| Compound | Space group | System | Method | Remark | Result |
|---|---|---|---|---|---|
| single P adatom on the Al(100) surface | - | - | transition-state theory on PBEsol with r2SCAN+rVV10's prefactor | the same calculation in r2SCAN+rVV10 missed its lab check on barriers | rate per path of hopping in the easiest direction (25 °C) 0.00093 s⁻¹; rate per path of hopping in the easiest direction (100 °C) 1.3 s⁻¹; rate per path of hopping in the easiest direction (250 °C) 4800 s⁻¹; rate per path of hopping in the easiest direction (400 °C) 450000 s⁻¹ |
| gas-phase reaction WF6 + Si(OH)3(Si(OH)3) → W(Si(OH)3)F5 + SiF(OH)3 | - | second reactant: a molecular model of an oxygen vacancy, which is an Si-Si bond; surface modeled: silica | ωB97X-D3(BJ) | - | W-F distance (reacting bond in the first reactant) 1.84 Å; W-F Mayer bond order (reacting bond in the first reactant) 1.09; Hirshfeld charge on the W in the first reactant 0.99 e; Si-Si distance (reacting bond in the second reactant) 2.32 Å; Si-Si Mayer bond order (reacting bond in the second reactant) 0.88; Hirshfeld charge on the Si at the reaction site in the second reactant 0.42 e |
| alpha-quartz SiO2 | P3221 | S on O's site next to S on O's site, in its lowest form at each charge | DFT-HSE06 | its two charges lie on unlike sites or axes; not checked against measurements | transition level above valence band (+1/0) 2.20 eV; pressure coefficient of the transition level's height above the valence band (+1/0) 77 meV/GPa; pressure coefficient of the transition level's depth below the conduction band (+1/0) 28 meV/GPa |
| wurtzite ZnS with Mg on 16.7% of the cation sites | - | stress-free, one quasi-random Zn40Mg8S48 cell | DFT-r2SCAN | not checked against measurements | static permittivity perpendicular to c (at fixed strain) 7.93; static permittivity along c (at fixed strain) 8.42; optical permittivity perpendicular to c 5.05; optical permittivity along c 5.15 |
| triclinic Ge$_4$Se$_3$S | P$\bar{1}$, triclinic | Cd$_{Ge}$ center, an ordered alloy, on the 2i site with 1 S + 2 Se neighbours at a mean 2.53 Å, with the pure elements as reservoirs | DFT-HSE06 | not checked against measurements | formation energy with Fermi level in mid gap -0.38 eV; most stable charge with Fermi level in mid gap 0.00 e; formation energy with Fermi level at valence band top (charge 0) -0.38 eV; formation energy with Fermi level at valence band top (charge -2) 2.10 eV |
| amorphous In-Zn mixed oxide with a molar In-to-Zn ratio of 5:1 | - | O atom (neighbours Zn at 1.92 Å (which has 4 O), In at 2.04 Å (4 O), In at 2.04 Å (5 O); 2.53 Å from the defect) at interstitial H (charge -1; as H on metal; nearest metals In at 1.9 Å, In at 2.0 Å, In at 2.9 Å, Zn at 3.1 Å and Zn at 3.4 Å) | DFT-r2SCAN | not checked against measurements; a learned potential made the glass; usually not the lowest form at this charge; without the cell's charged background, about 0.2 eV higher per unit of positive charge; with the core hole its sign may differ | initial-state O 1s binding-energy shift (relative to its element's mean in the defect-free film) -0.62 eV; initial-state O 1s binding-energy shift (relative to the same atom without the defect) -1.07 eV |
| CH$_3$CH$_2$I* dissociation to C$_2$H$_5$* + I* on I/Ru(0001) with an initial coverage of 4.9 I atoms/nm² | - | 1.02 nm² cell | harmonic transition-state theory on r2SCAN+rVV10//rev-vdW-DF2 | the same calculation in rev-vdW-DF2 missed its lab check on clean surfaces' barriers; further bonds break past the saddle | log10 of the forward rate constant in s⁻¹ (200 °C) 10.1; log10 of the forward rate constant in s⁻¹ (300 °C) 10.5; log10 of the forward rate constant in s⁻¹ (400 °C) 10.8; log10 of the backward rate constant in s⁻¹ (300 °C, per site at unit coverages) 5.2 |
| diamond cubic Si | Fd$\bar{3}$m, cubic | Au$_{Si}$-B$_{Si}$ pair, in its lowest form at each charge | DFT-HSE06 | the spin is unsure; the pair may not be bound | lowest principal value of the elastic dipole (positive if it expands the crystal) (charge -1, Fermi level at the valence band top) -9.0 eV; middle principal value of the elastic dipole (positive if it expands the crystal) (charge -1, Fermi level at the valence band top) -9.0 eV; highest principal value of the elastic dipole (positive if it expands the crystal) (charge -1, Fermi level at the valence band top) -6.6 eV |
| shorted MIM capacitor with a wurtzite Al$_{0.67}$Sc$_{0.33}$N(0001) dielectric and Pt(111) electrodes | - | 8 cation planes thick, ordered alloy with zigzag chains of the rarer cation, fcc Pt strained to fit the film, abrupt single-domain model, with 1 N removed and 1 O added for each outermost cation at its top interface | RPBE on r2SCAN+rVV10 geometries | not checked against measurements; a band edge is near the Fermi level in r2SCAN+rVV10, so carriers may spill into the film; such voltages were far off in lab checks, mostly with the wrong sign | built-in voltage (top electron barrier minus bottom, at zero displacement field) -0.99 V |
| free-standing Hf$_{0.5}$Zr$_{0.5}$O$_2$ slab (parent phase: polar orthorhombic Pca21, orientation: (100), cation layers: 6) | - | polar axis c, Hf and Zr in alternate planes, with 2 HF taken up on each face per 26 Å² cell | r2SCAN on r2SCAN+rVV10 geometries | not checked against measurements; the bare film is only metastable | energy change from the bare film (per HF taken up, negative if favorable) -2.012 eV |
| amorphous In-Zn oxide (In:Zn = 1:5) | - | O atom (bonded to 4 Zn; 3.41 Å from the defect) at an O vacancy holding one H (charge +1; as H on metal; the missing O was bonded to 2 In and 2 Zn; nearest metals Zn at 2.0 Å, Zn at 2.0 Å, In at 2.2 Å, In at 2.9 Å and Zn at 3.2 Å) | HSE06 on r2SCAN geometries | such values missed their lab check; a learned potential made the glass | quadrupole coupling C_Q of ¹⁷O -2.86 MHz |
| In-Ga-Zn oxide (amorphous, 3:2:1 metal atomic ratio) | - | O atom (bonded to 1 In, 1 Ga and 1 Zn; 3.78 Å from the defect) at an O vacancy (charge 0; the missing O was bonded to 1 In, 1 Ga and 1 Zn; nearest metals Zn at 2.1 Å, In at 2.3 Å, Ga at 2.5 Å, Ga at 2.6 Å and Zn at 3.2 Å) | HSE06 on r2SCAN geometries | such values missed their lab check; a learned potential made the glass | quadrupole coupling C_Q of ¹⁷O 5.23 MHz |
| cubic RuSi | Pm$\bar{3}$m, cubic | rhenium diffusion by exchange with a vacancy, on Ru's site, paired with a vacancy of Ru | PBEsol on r2SCAN geometries | not checked against measurements | solute-vacancy binding energy (positive if they attract) -0.12 eV |
| In-Ga-Zn oxide (amorphous, 4:1:1 metal atomic ratio) | - | nearest metal to an H on metal at an O vacancy holding one H (charge +1) | DFT-r2SCAN | such values missed their lab check; a learned potential made the glass | size of the quadrupole coupling C_Q of ⁷¹Ga (mean over 6 sites where that is Ga) 17.4 MHz; size of the quadrupole coupling C_Q of ⁷¹Ga (lowest of 6 sites where that is Ga) 9.0 MHz; size of the quadrupole coupling C_Q of ⁷¹Ga (highest of 6 sites where that is Ga) 29.0 MHz; scatter (1σ) of the size of the quadrupole coupling C_Q of ⁷¹Ga (over 6 sites where that is Ga) 8.3 MHz |
| Ti occupying a lattice site of Si with additional H near the interface between a film of Si$_4$O$_5$N$_2$ and its Si(001) substrate | - | 3.1 Å into the Si from interface 1 | DFT-r2SCAN | one site in one model; the passivant doesn't stay bonded at the defect; includes a wider rearrangement of the stack; not checked against measurements | transition level above valence band of Si (+1/0) 0.05 eV |
| Mo(110), with half a layer of O in threefold hollows (2×1) | - | band of the symmetric N-H stretch of NH2 bonded to Mo and N (one mode per cell) at the reacting site after the step N2H4 → NHNH2* + H* (N2H4 dissociates at a bond to H), 1.1 nm² cell | DFT-PBEsol | such values missed their lab check in r2SCAN+rVV10; the product may have lower forms | harmonic wavenumber 3248 cm-1 |
| Ti-doped tetragonal Hf$_{0.5}$Zr$_{0.5}$O$_2$ (P42/nmc) with 12.5% of the cation sites substituted | - | clamped to the polar phase's (111) plane at 0% biaxial strain, in its own lowest orientation, one quasi-random Hf14Zr14Ti4O64 cell | HSE06 on r2SCAN+rVV10 geometries | not checked against measurements; the tetragonal cell is distorted, and is tetragonal only on average | highest filled level relative to the polar Pca21 film's (aligned at the anions) -0.12 eV; lowest empty level relative to the polar Pca21 film's (aligned at the anions) 0.15 eV |
| CCHCH$_2$O + O → CCHCHO + OH reaction with all species adsorbed on Pt(111) | - | - | RPBE//rev-vdW-DF2 | - | activation barrier from the separately adsorbed reactants 1.17 eV |
| hydrogen at the Σ7 (321)[$\bar{1}$11] symmetric tilt grain boundary in body-centered cubic tungsten | - | one solute atom per 0.94 nm² | DFT-r2SCAN | only its sign was checked against measurements | Rice-Wang change in the work of separation per solute atom (negative if embrittling) (solute at its most stable site on either fracture surface) -0.98 eV; change in the work of separation per area (solute at its most stable site on either fracture surface) -0.17 J/m² |
| 4H-SiC | - | Ta$_{C}$ center, 4H polytype, quasi-cubic (k) C site, charge +2, 1 unpaired electron, Ta relaxed off the site | DFT-r2SCAN | - | on-site force constant of Ta (softest direction) 15.8 eV/Å²; on-site force constant of Ta (intermediate direction) 23.6 eV/Å²; on-site force constant of Ta (stiffest direction) 34.6 eV/Å² |
| Pt adatom on a free-standing 1H-MoS$_2$ monolayer with a single top-side S vacancy, biaxially stretched by 4% | - | - | HSE06+rVV10 on r2SCAN+rVV10 geometries | not checked against measurements | barrier to pass through the sheet from where it lands (from above) 3.59 eV; barrier to pass through the sheet from where it lands (from below) 0.70 eV |
| a-HfO$_2$ between two TiN(001) contacts | - | O atom (bonded to 3 Hf at 1.97 to 2.28 Å; 2.5 Å from the defect's centre; 4.2 Å into the amorphous HfO2 from the electrode's outer plane) at an O vacancy (2.2 Å into the amorphous HfO2 from the electrode's outer plane) in a stack | PBEsol ΔSCF on r2SCAN geometries | atoms' shifts narrowly missed their lab check; one small model of the interface; the stack has a lower, rebuilt form; includes a wider rearrangement of the stack; atoms move off their sites; the oxide's binding energies are probably too high | core-level O 1s binding energy (from the Fermi level, calibrated to one measured line) 531.78 eV |
| monoclinic HfO2 | P21/c | N on O's site next to Zr on Hf's site, charge +2, spin 1/2, on the O site with 3 Hf at a mean 2.08 Å, about C1 symmetry, nucleus: Zr with 6 O at 2.04 to 2.28 Å and 1 N at 2.15 Å, part of the defect, 2.15 Å from the atom with the most spin | PBEsol on HSE06 geometries | the isotropic part lacks core polarization | axial ⁹¹Zr hyperfine coupling b (A∥ = a + 2b) -1.12 MHz |
| CCH$_2$CH$_2$CCCHCHC* dissociation into CCH$_2$CH$_2$C* and CCHCHC* on N-precovered Ir(111) (3.9 N/nm²) | - | 1.03 nm² cell | optB88-vdW//rev-vdW-DF2 | the same calculation in rev-vdW-DF2 missed its lab check on clean surfaces' barriers | activation barrier from the adsorbed reactant 1.70 eV; reverse activation barrier from the separately adsorbed products 1.42 eV; energy of the transition state less that on the clean surface, both relative to the gas 1.35 eV |